Formula & Space group & Case & Functional & Electron affinity (EA) [eV] \\
\hline
Li2Ba2ZrS5 & C2/m & (010) surface, 8.0 Å film & r²SCAN & 2.62 \\
Li3As & P63/mmc & (0001) surface, 11.7 Å film & rev-vdW-DF2 & 2.07 \\